Calculated properties

Formula  System  Theory  Remark  Result
wurtzite AlN  interstitial Zn atom, defect conc. 1E20/cm³, charge 0  r2SCAN + T-matrix and Boltzmann transport  this method missed its lab check  average phonon-defect relaxation rate 1/τ at 2 THz, force-constant change only 0.38 ns⁻¹; average phonon-defect relaxation rate 1/τ at 3 THz, force-constant change only 2.5 ns⁻¹; average phonon-defect relaxation rate 1/τ at 4 THz, force-constant change only 40 ns⁻¹; average phonon-defect relaxation rate 1/τ at 6 THz, force-constant change only 130 ns⁻¹; average phonon-defect relaxation rate 1/τ at 8 THz, force-constant change only 160 ns⁻¹; average phonon-defect relaxation rate 1/τ at 12 THz, force-constant change only 180 ns⁻¹
Mo(C6H6)2 on clean RuO2(110)  associative (non-dissociative) adsorption at 0.85 nm⁻²  rev-vdW-DF2  the same calculation in r2SCAN+rVV10 missed its lab check; partly dissociated, with a bond stretched by over 18%; at best metastable, as a reacted form is lower in r2SCAN+rVV10  E_ad (negative values indicate attraction to the surface) -1.79 eV
dissociation of adsorbed SiBr2Cl2 into SiBrCl2* and Br* on Si-terminated C54 TiSi2(111)  -  RPBE//rev-vdW-DF2  -  transition-state energy relative to the gas-phase reactant 0.91 eV
cubic O3Y2  H–O defect pair (H_i–O_i), charge +1, atom: O with 1 H at 0.99 Å, 4 Y at 2.37 to 2.81 Å and 1 O at 2.72 Å, 1.0 Å from the defect  r2SCAN ΔSCF  such values missed their lab check  O 1s XPS chemical shift relative to the defect-free host 2.65 eV; initial-state contribution to the O 1s core-level shift relative to the perfect crystal 1.94 eV; screening contribution to the O 1s binding-energy shift with respect to the pristine crystal 0.71 eV